{"compound": "AlB2N2P", "space_group": "I-4m2", "method": "GGA-PBEsol", "transverse speed of sound in a polycrystal [km/s]": 7.218, "elastic Debye temperature [K]": 1127}